Simulation summary

| formula | space group | system | functional | remark | result |
|---|---|---|---|---|---|
| non-crystalline SiO2 with 4.1 surface OH groups per square nanometer | - | reaction [C4H10O2Si]H* + HfCp(NMe2)3 → [C4H10O2Si]Hf(C5H5)(NMe2)2* + HNMe2 (HfCp(NMe2)3 = (cyclopentadienyl)tris(dimethylamido)hafnium) at a full inhibitor layer of butyltrihydroxysilane (bound by Si(nBu)(OH)3 + H* → SiC4H11O2* + H2O; 2.8 per nm²), 1.45 nm² cell, gas at 10 Pa | transition-state theory on r2SCAN+rVV10 | not checked against measurements; from a constrained structure, not a true saddle; one patch of a glass that a learned potential made; the slab has a lower form; the true top may be higher; with estimated vibrations | Arrhenius activation energy of the surface reaction starting from the adsorbed state at 250 °C 0.68 eV; lg(A/s⁻¹) for the forward reaction of the adsorbed reactant, T = 250 °C 10.2; log10 of the first-order rate constant for reaction of the adsorbed species, in s⁻¹, at 250 °C 3.7; log10(k_rev/s⁻¹) at 250 °C -0.3; log10 of the reaction probability per impingement at T = 250 °C -6.9 |
| BI3 on the hydroxylated (0001) face of alpha-phase Al2O3 bearing 15.3 bridging OH nm⁻² | - | coverage 0.73 per nm², intact | r2SCAN+rVV10 | a bond of the surface opens | deformation energy of the surface 4.16 eV; distortion energy of the adsorbate, E_dist,ads 2.92 eV; interaction energy of the deformed adsorbate and surface -8.81 eV; ΔE_c,nl on adsorption (nonlocal dispersion term) -0.52 eV; adsorption-induced change in zero-point energy 0.03 eV; highest harmonic wavenumber of the adsorbate 1271 cm-1 |
| perovskite-type SrTiO3 in which lanthanum replaces 1 of the strontium atoms and aluminum replaces 1 of the titanium atoms in 4 formula units | - | lowest arrangement found, stress-free, space group P2, pseudocubic axes a ≤ b ≤ c | LDA | the same calculation in r2SCAN+rVV10 missed its lab check; functionals disagree on whether it's polar; omits the quantum motion that keeps real SrTiO3 non-polar | soft-mode frequency along the a axis 93 cm-1; frequency of the b-polarised soft phonon 33 cm-1; ω_soft (E ∥ c) 171 cm-1; soft-mode fraction of the ionic dielectric tensor component ε_ion,aa 0.16; soft-mode share of the b-axis lattice permittivity 0.33; fraction of the c-axis ionic permittivity due to the soft mode 0.59 |
| the aqueous equilibrium [Ru(H2O)6]³⁺ + C2H3O3⁻ ⇌ [Ru(C2H3O3)(H2O)4]²⁺ + 2 H2O | - | ligand, in any protonation state: glycolate | LC-ωPBE-D3(BJ)/SMD//B3LYP-D4 with no outer waters | the same calculation in ωB97M-V/SMD missed its lab check; the method's mean absolute error on like measurements is 8.8 log units | log10 of the stability constant at 25 °C 14.3 |
| (0001) face of beta-Si3N4 bearing 6.0 NH2 and 6.0 NH species per square nanometre | - | In atom (bonded to 3 Cl, and to N of the surface) of intact adsorbed InCl3, coverage 0.67 per nm² | HSE06 ΔSCF on r2SCAN+rVV10 geometries | not checked against measurements | indium 3d5/2 core-electron binding energy shift (ΔCEBE) from In bonded to 3 Cl in gaseous InCl3 -3.58 eV |
| 180° domain boundary on (10-10) in wurtzite Al0.667Ga0.333N | - | the zigzag inversion boundary IDB*, one random arrangement of 216 sites | HSE06 on r2SCAN+rVV10 geometries | not checked against measurements | areal energy density of the domain wall 278 mJ/m²; average barrier to domain-wall displacement by one step with the wall constrained to stay planar 583 mJ/m² |
| reaction MoBr4* + Si* → MoBr3* + SiBr* on Mo/Si-terminated tetragonal MoSi2(110) | - | - | r2SCAN+rVV10//rev-vdW-DF2 | this method puts whole depositions too far uphill | ΔE of reaction with adsorbates at infinite separation 1.05 eV |
| isolated neutral Be–Sr atom pair | - | lowest electronic state found, relative to the separate atoms | scalar-relativistic MP2 | not checked against measurements; less sure, as one determinant describes the pair poorly | pair interaction energy at an interatomic distance of 1.2 Å 20.89 eV; pair interaction energy at an interatomic distance of 1.3 Å 15.07 eV; pair interaction energy at an interatomic distance of 1.4 Å 11.24 eV; pair interaction energy at an interatomic distance of 1.5 Å 8.670 eV; pair interaction energy at an interatomic distance of 1.6 Å 6.898 eV; pair interaction energy at an interatomic distance of 1.8 Å 4.672 eV |
| the gas-phase reaction AlMe3(NCMe) → AlMe3 + MeCN | - | NCMe: acetonitrile | r2SCAN-D4//PBE0-D3(BJ) | this method missed its lab check | enthalpy of bond dissociation at 298 K 75.8 kJ mol⁻¹ |
| clean Co(0001) | - | reaction MoCp2H2 → C10H11Mo* + H* (by C-H scission; MoCp2H2 = bis(cyclopentadienyl)dihydridomolybdenum), 0.84 nm² cell | r2SCAN+rVV10 | this method missed its lab check on barriers; a higher saddle may lie on the way; crowded by its periodic images; the adsorbed molecule has a nearly broken bond | ΔE‡ (from the adsorbed state) 0.39 eV |
| an isolated pair of neutral B and Cr atoms | - | lowest electronic state found, classical scattering by the repulsive part of the potential, by centre-of-mass energy | scalar-relativistic r2SCAN | not checked against measurements | momentum-transfer cross section at 100 eV 1.78 Å²; momentum-transfer cross section at 300 eV 1.00 Å²; momentum-transfer cross section at 1000 eV 0.426 Å²; momentum-transfer cross section at 3000 eV 0.169 Å² |
| gas-phase reaction SnMe3Ph → SnMe3 + Ph | - | - | PBE0-D3(BJ) | not checked against measurements | enthalpy of bond dissociation at 298 K 321.1 kJ mol⁻¹; entropy change of the reaction at 298 K and 1 bar 170 J/(mol K) |
| HfSiO4 | I4_1/amd | V_Si center, charge +1, spin 3/2, about Cs symmetry, nucleus: O with 1 O at 1.31 Å and 2 Hf at 2.21 to 2.84 Å, 6.54 Å from the atom with the most spin | HSE06 | this charge is never the stable one; a lower, rearranged state exists; the state is in doubt; the ground state is unsure | smallest-magnitude principal value of the ¹⁷O hyperfine tensor 15.1 MHz; intermediate-magnitude principal value of the ¹⁷O hyperfine tensor 17.3 MHz; principal component of A(¹⁷O) with the largest absolute value -75.5 MHz; core-polarization contribution to the ¹⁷O isotropic hyperfine coupling constant 25.5 MHz |
| AlMe2Cl adsorbed on fluorinated bixbyite In2O3(111), with 3.4 bridging F per nm² | - | coverage 0.56 per nm², intact | r2SCAN+rVV10 | not checked against measurements; at best metastable, as a reacted form is lower in r2SCAN+rVV10 | adsorption energy referenced to ½ [Me2AlCl]2 -1.73 eV |
| the gas-phase ligand exchange Ni(CH2CHCH2)Cp + SiH2Cl2 → NiHCp + SiHCl2CH2CHCH2 | - | - | transition-state theory with Eckart tunneling on PW6B95-D3(BJ)//ωB97X-D3(BJ) | not checked against measurements; needs a change of spin, so may be far slower | log10 of the high-pressure-limit rate constant (cm³ molecule⁻¹ s⁻¹) for the triplet pathway at 100 °C -25.0; log10 of the high-pressure-limit rate constant (cm³ molecule⁻¹ s⁻¹) for the triplet pathway at 200 °C -22.8; log10 of the high-pressure-limit rate constant (cm³ molecule⁻¹ s⁻¹) for the triplet pathway at 300 °C -21.4; log10 of the high-pressure-limit rate constant (cm³ molecule⁻¹ s⁻¹) for the triplet pathway at 400 °C -20.4 |
| NiCl2(10-14) | - | top Ni atom (originally bonded to 5 Cl) carrying 1 NMe3, 1.44 nm² cell | r2SCAN+rVV10 | - | net Bader charge on the Ni atom 1.12 e; combined Bader charge of the ligands 0.15 e; displacement of the Ni atom toward the vacuum 0.37 Å; shortest Ni-surface bond distance, d_min 2.36 Å; number of bonds still linking the Ni atom to the surface 5 |
| pseudomorphic Mo on Nb(110) | - | 1 monolayer | r2SCAN+rVV10 | - | electronic work function (EWF) 4.55 eV; minimum first-layer–substrate Nb distance 2.63 Å; Bader charge per atom in the first layer -0.30 e; size of the outermost atomic layer's Hirshfeld spin moment, per atom 0.00 μB; ε_d − E_F (top layer) 0.21 eV |
| adsorbed F atom on amorphous HfO2 (6.7 OH/nm²) | - | coverage 0.84 per nm² | r2SCAN+rVV10 | one small patch, and a learned potential made the glass | Bader charge on the adsorbate (net, positive for electron loss) -0.76 e; vacuum-level change caused by the adsorbate 0.62 eV; absolute Hirshfeld spin moment of the adsorbate 0.00 μB |
| reaction CH3C(O)OOH + Si2H6 → CH3COOH + SiH2(OH)(SiH3) in aqueous solution | - | undissociated molecules at 1 mol/L in pure water, no explicit solvent | r2SCAN-D4/SMD//B3LYP-D4 | checked against only a few measurements | change in Gibbs energy on reaction at 25 °C -394.8 kJ mol⁻¹ |
| polar orthorhombic HfO2 (space group 29) with cation-site Mg at 3.12% and compensating O vacancies on 1.56% of the O sublattice | - | (001) film at 0% biaxial strain, one quasi-random Hf31MgO63 cell, uniform polarization reversal with oxygen crossing the cation planes, through Pbcm | HSE06 on r2SCAN+rVV10 geometries | not checked against measurements | transition-state energy for polarization switching, relative to the initial polar state 188.7 meV per formula unit |
| the reaction AlHBr2* → AlHBr* + Br* on Al/Sc-terminated Al3Sc(111) | - | - | harmonic transition-state theory on RPBE//rev-vdW-DF2 | the saddle has no imaginary mode on a rigid slab; the saddle is mainly another motion than the bond's breaking | log10 k_fwd (s⁻¹) at 200 °C 12.3; log10 k_fwd (s⁻¹) at 300 °C 12.2; log10 k_fwd (s⁻¹) at 400 °C 12.1; base-10 logarithm of the per-site reverse rate constant in s⁻¹ at 300 °C and unit coverages 9.5; log10 of the reaction probability per gas-surface collision at 300 °C 0.0 |
| isolated neutral O–Mg atom pair | - | lowest electronic state found, classical scattering by the repulsive part of the potential, by centre-of-mass energy | scalar-relativistic PBE0 | not checked against measurements | momentum-transfer cross section at 100 eV 1.85 Å²; momentum-transfer cross section at 300 eV 0.925 Å²; momentum-transfer cross section at 1000 eV 0.401 Å²; momentum-transfer cross section at 3000 eV 0.152 Å² |
| gas-phase protolysis Ir(EtCp)(chd) + HI → Ir(chd)I + EtCpH | - | EtCpH: 1-ethylcyclopentadiene, chd: 1,3-cyclohexadiene | PW6B95-D3(BJ)//ωB97X-D3(BJ) | the same calculation in ωB97M-V missed its lab check on transition metals' reaction enthalpies | ΔH_rxn at 298 K 80.0 kJ mol⁻¹ |
| tetragonal SrTiO3 | I4/mcm | vacancy of O next to a vacancy of Ti, charge -1, spin 1/2, on the O site with 4 Sr and 2 Ti at a mean 2.49 Å, about C1 symmetry, nucleus: O with 1 Ti at 2.00 Å and 4 Sr at 2.49 to 3.06 Å, with the most spin | DD-PBE0 on HSE06 geometries | this charge is never the stable one; some of the distortion may be the host's own | isotropic ¹⁷O HFCC -31.6 MHz; axial component of the ¹⁷O hyperfine tensor, (A∥ − A_iso)/2 -109 MHz; oxygen-17 quadrupole coupling constant (QCC) -12.6 MHz; spin-up minus spin-down electron count in the atom's Voronoi cell 0.729 electrons |